Calculated properties

With PBE, we obtain for Ta5Si2B (Ima2, No. 46) a volume per atom of 15.1 A^3/atom.